Simulation summary

When Fe4Pt2CuGa (space group I4/mmm) is calculated with r2SCAN, the modulus of elasticity in shear is 77 GPa and the Young's modulus is 203 GPa. We ran r2SCAN on CsMgF3 (space group Pm-3m) and found that its modulus of elasticity in shear is 43 GPa and its Young's modulus is 107 GPa. We ran r2SCAN on Ag(HF)(NO3) (space group P212121) and found that its modulus of elasticity in shear is 9 GPa and its Young's modulus is 24 GPa. When Ti3PbN (space group Pm-3m) is calculated with r2SCAN, the modulus of elasticity in shear is 72 GPa and the Young's modulus is 183 GPa. When BaSn2As2 (space group P42mc) is calculated with r2SCAN+rVV10, the modulus of elasticity in shear is 20 GPa and the Young's modulus is 51 GPa. When Ti3N3Te (space group P4/mmm) (no spin) is calculated with r2SCAN, the modulus of elasticity in shear is 99.2 GPa and the Young's modulus is 244 GPa. When YFe10Ge2 (space group Immm) is calculated with r2SCAN, the modulus of elasticity in shear is 75 GPa and the Young's modulus is 190 GPa. We ran r2SCAN on Ga5AlAs6 (space group P63cm) and found that its modulus of elasticity in shear is 47 GPa and its Young's modulus is 116 GPa. We ran r2SCAN on TiMo4Mn3 (space group R-3m) and found that its modulus of elasticity in shear is 69 GPa and its Young's modulus is 179 GPa. We ran PBEsol on MgCoN (space group P42/mmc) and found that its modulus of elasticity in shear is 64 GPa and its Young's modulus is 165 GPa. We ran r2SCAN+U+rVV10 on Ni16O15(OH)2 (space group P-3m1) and found that its modulus of elasticity in shear is 94 GPa and its Young's modulus is 240 GPa. When tetradymite Bi2Te2S is calculated with r2SCAN+D4, the modulus of elasticity in shear is 17 GPa and the Young's modulus is 42 GPa. When RhPdSn (space group Pnma) is calculated with r2SCAN, the modulus of elasticity in shear is 43 GPa and the Young's modulus is 119 GPa. When polar LiOsO3 is calculated with r2SCAN, the modulus of elasticity in shear is 101 GPa and the Young's modulus is 253 GPa. We ran r2SCAN on scheelite-type YPO4 and found that its modulus of elasticity in shear is 76 GPa and its Young's modulus is 198 GPa. We ran r2SCAN on Ca3ZnO (space group Pm-3m) and found that its modulus of elasticity in shear is 31 GPa and its Young's modulus is 77 GPa. We ran r2SCAN+U on Mg9V16O25 (space group C2/m) and found that its modulus of elasticity in shear is 113 GPa and its Young's modulus is 280 GPa. When K3MnGa2O6(OH)4 (space group C2) is calculated with r2SCAN, the modulus of elasticity in shear is 10 GPa and the Young's modulus is 27 GPa. When YAgOTe (space group P4/nmm) is calculated with r2SCAN, the modulus of elasticity in shear is 37 GPa and the Young's modulus is 97 GPa. When AgGaTeI2 (space group Cm) is calculated with r2SCAN+rVV10, the modulus of elasticity in shear is 10 GPa and the Young's modulus is 27 GPa. When BeSiN2 (space group P-4m2) is calculated with r2SCAN, the modulus of elasticity in shear is 193.9 GPa and the Young's modulus is 461 GPa. When ScGaAl2O6 (space group R3) is calculated with r2SCAN, the modulus of elasticity in shear is 112 GPa and the Young's modulus is 287 GPa. We ran r2SCAN+U+rVV10 on Cu3Mo2O9 (space group P-1) and found that its modulus of elasticity in shear is 31 GPa and its Young's modulus is 78 GPa. We ran r2SCAN+U+rVV10 on CdMnGeO4 (space group Pnma) and found that its modulus of elasticity in shear is 42 GPa and its Young's modulus is 114 GPa. When Ba2Ca2Sb2O (space group I4/mmm) is calculated with r2SCAN, the modulus of elasticity in shear is 29 GPa and the Young's modulus is 71 GPa. We ran r2SCAN on Pd3S8 (space group R-3) and found that its modulus of elasticity in shear is 21 GPa and its Young's modulus is 58 GPa. We ran r2SCAN on LiTi9Co2C9 (space group P4/mmm) and found that its modulus of elasticity in shear is 135 GPa and its Young's modulus is 335 GPa. When Fe2RuO6 (space group P42/mnm) is calculated with r2SCAN+U, the modulus of elasticity in shear is 79 GPa and the Young's modulus is 209 GPa. When Ba4Mn2TaSbO11F (space group I4mm) is calculated with r2SCAN, the modulus of elasticity in shear is 80 GPa and the Young's modulus is 203 GPa. We ran r2SCAN+rVV10 on ScCoPdIn (space group P4/nmm) and found that its modulus of elasticity in shear is 63 GPa and its Young's modulus is 162 GPa. When MoSi2N4 (space group R3m) is calculated with r2SCAN+rVV10, the modulus of elasticity in shear is 86 GPa and the Young's modulus is 213 GPa. We ran r2SCAN+U on Ga3MoO6 (space group R-3) and found that its modulus of elasticity in shear is 92 GPa and its Young's modulus is 243 GPa.